LaRhSi (P213): theory against experiment

Band gap: calculated: r²SCAN+rVV10 0.00 eV; rMS-RPBEl 0.00 eV; r²SCAN+D3(BJ)+SOC 0.00 eV; r2SCAN 0.00 eV; LDA 0.00 eV; HSE06 0.00 eV; PBE 0.00 eV; PBEsol+DMFT 0.00 eV; PBEsol 0.00 eV; HSE12s+SOC 0.00 eV | experiment: 0 eV (cubic, a metal, no gap)
Superconducting temperature: calculated: isotropic Eliashberg theory in r²SCAN 0 K; anisotropic Eliashberg theory in r²SCAN 0 K; isotropic Eliashberg theory in PBEsol 0 K; r2SCAN 0 K; anisotropic Eliashberg theory in PBEsol 0 K | experiment: 4.35 K (cubic)